Within DFT-PBE, MoCrS6 (Fm-3m) is found to have an atomic volume of 24 Å3/atom.